DFT results

With r²SCAN+rVV10, we obtain for Sc2HfS4 (C2/m, monoclinic) a crystal density of 4.86 g/cm3, a signed distance to the hull of all other phases (positive above) of 36 meV atom⁻¹, a cohesive energy (E_coh) of 5.97 eV atom⁻¹ and a N(EF) of 0.32 per eV per atom. Calculations on Ag16ZnB15Se32 (I-4, tetragonal) with r²SCANh yield a crystal density of 6.02 g/cm3 and a signed distance to the hull of all other phases (positive above) of 57 meV atom⁻¹. Calculations on Ge3Sb2O9 (P63/m) with r²SCAN+rVV10 yield a crystal density of 4.88 g/cm3, a signed distance to the hull of all other phases (positive above) of 54 meV atom⁻¹ and a cohesive energy (E_coh) of 4.79 eV atom⁻¹. With DFT (r2SCAN), we obtain for Ti16CoC8As7 (Amm2, orthorhombic) a crystal density of 5.67 g/cm3, a signed distance to the hull of all other phases (positive above) of 78 meV atom⁻¹, a cohesive energy (E_coh) of 5.95 eV atom⁻¹ and a N(EF) of 0.50 per eV per atom. With r²SCAN+rVV10, we obtain for zircon-type YAsO4 (I4_1/amd, tetragonal) a crystal density of 4.85 g/cm3, a signed distance to the hull of all other phases (positive above) of 10 meV atom⁻¹ and a cohesive energy (E_coh) of 5.78 eV atom⁻¹. In the lab, YAsO4 (I41/amd) shows a density of 4.866 g/cm³ (chernovite, single crystal, calculated from X-ray cell). Calculations on ThMg16Al12 (I-43m, cubic) with DFT (r2SCAN) yield a crystal density of 2.70 g/cm3, a signed distance to the hull of all other phases (positive above) of 15 meV atom⁻¹, a cohesive energy (E_coh) of 2.69 eV atom⁻¹ and a N(EF) of 0.42 per eV per atom. Calculations on NiAs-type NiBi (P6_3/mmc, hexagonal) with DFT (r2SCAN) yield a crystal density of 11.55 g/cm3, a cohesive energy (E_coh) of 3.42 eV atom⁻¹ and a N(EF) of 0.63 per eV per atom. Calculations on NaScGe2O6 (C2/c, monoclinic) with r²SCAN+rVV10 yield a crystal density of 4.19 g/cm3, a signed distance to the hull of all other phases (positive above) of -16 meV atom⁻¹ and a cohesive energy (E_coh) of 5.50 eV atom⁻¹. Calculations on Ba2Mg(AsO4)2 (P2_1/c, monoclinic) with DFT (r2SCAN) yield a crystal density of 4.66 g/cm3, a signed distance to the hull of all other phases (positive above) of 20 meV atom⁻¹ and a cohesive energy (E_coh) of 5.05 eV atom⁻¹. With DFT (r2SCAN), we obtain for ZnSnAsP (Cc, monoclinic) a crystal density of 5.04 g/cm3, a signed distance to the hull of all other phases (positive above) of 2 meV atom⁻¹ and a cohesive energy (E_coh) of 3.01 eV atom⁻¹. With DFT (r2SCAN), we obtain for KLiTe (P4/nmm, tetragonal) a crystal density of 3.20 g/cm3, a signed distance to the hull of all other phases (positive above) of -57 meV atom⁻¹ and a cohesive energy (E_coh) of 2.83 eV atom⁻¹. Calculations on Sc8Se3S4 (C2/m, monoclinic) with DFT (r2SCAN) yield a crystal density of 4.07 g/cm3, a signed distance to the hull of all other phases (positive above) of 71 meV atom⁻¹, a cohesive energy (E_coh) of 5.27 eV atom⁻¹ and a N(EF) of 0.45 per eV per atom. With DFT (r2SCAN), we obtain for Ca3(BO3)P (P63/mmc) a crystal density of 2.66 g/cm3, a signed distance to the hull of all other phases (positive above) of -13 meV atom⁻¹ and a cohesive energy (E_coh) of 5.64 eV atom⁻¹. Calculations on Sr2PH (R-3m, rhombohedral) with r²SCAN+rVV10 yield a crystal density of 3.31 g/cm3, a signed distance to the hull of all other phases (positive above) of 116 meV atom⁻¹ and a cohesive energy (E_coh) of 3.41 eV atom⁻¹. With r²SCAN+rVV10, we obtain for CsCu2Se3 (Cmcm, orthorhombic) a crystal density of 5.30 g/cm3, a signed distance to the hull of all other phases (positive above) of 32 meV atom⁻¹, a cohesive energy (E_coh) of 3.40 eV atom⁻¹ and a N(EF) of 0.36 per eV per atom. Calculations on ScIrSi2 (Pnma, orthorhombic) with DFT (r2SCAN) yield a crystal density of 7.28 g/cm3, a signed distance to the hull of all other phases (positive above) of 97 meV atom⁻¹, a cohesive energy (E_coh) of 5.97 eV atom⁻¹ and a N(EF) of 0.64 per eV per atom. With DFT (r2SCAN), we obtain for TmPt7 (Fm-3m) a crystal density of 19.92 g/cm3, a signed distance to the hull of all other phases (positive above) of 19 meV atom⁻¹ and a N(EF) of 1.09 per eV per atom. Calculations on La4N3 (R-3m) with r²SCAN+D4 yield a crystal density of 6.50 g/cm3, a signed distance to the hull of all other phases (positive above) of -8 meV atom⁻¹ and a N(EF) of 0.36 per eV per atom. With DFT (r2SCAN), we obtain for Cu2SnTeSe2 (Imm2, orthorhombic) a crystal density of 5.88 g/cm3, a signed distance to the hull of all other phases (positive above) of 26 meV atom⁻¹ and a N(EF) of 0.01 per eV per atom. With r²SCAN+rVV10, we obtain for GeAsSe (P222_1, orthorhombic) a crystal density of 4.81 g/cm3, a signed distance to the hull of all other phases (positive above) of 7 meV atom⁻¹ and a cohesive energy (E_coh) of 3.47 eV atom⁻¹. In experiments on GeAsSe (Pnna), the density is 5.03 g/cm³ (X-ray density, X-ray diffraction). With DFT (r2SCAN), we obtain for eta′-Cu6Sn5 a crystal density of 8.33 g/cm3, a signed distance to the hull of all other phases (positive above) of 19 meV atom⁻¹, a cohesive energy (E_coh) of 3.59 eV atom⁻¹ and a N(EF) of 0.30 per eV per atom. Measurements on Cu6Sn5 (phase not stated) find a density of 8.3 g/cm³ (296 K). With DFT (r2SCAN), we obtain for Sc3MoN4 (P2/c) a crystal density of 5.46 g/cm3, a signed distance to the hull of all other phases (positive above) of -9 meV atom⁻¹ and a cohesive energy (E_coh) of 6.38 eV atom⁻¹. Calculations on Ag2Zn(CO3)2 (R-3, rhombohedral) with r²SCAN+rVV10 yield a crystal density of 5.56 g/cm3, a signed distance to the hull of all other phases (positive above) of 37 meV atom⁻¹ and a cohesive energy (E_coh) of 4.86 eV atom⁻¹. With DFT (r2SCAN), we obtain for NaNi2Se2 (P-3m1, trigonal) (non-spin-polarized) a crystal density of 5.54 g/cm3, a cohesive energy (E_coh) of 3.63 eV atom⁻¹ and a N(EF) of 0.555 per eV per atom.